Simulation summary

TiZrCrN3 [I4mm] | AM05 | theoretical band gap Eg 0.00 eV
rocksalt YN [Fm-3m], under biaxial strain of +0.8% in the (001) plane | DFT-r2SCAN | E(ε) − E(0) 1.990 meV per atom | average in-plane stress (tensile positive) 2.884 GPa